Crystal & Space group & Functional & Average electronic part of the relative permittivity & Orientationally averaged refractive index in the long-wavelength limit \\
\hline
LiAgPbSnS2Se2 & No. 1 & DFT-r2SCAN & 7.340 & 2.709 \\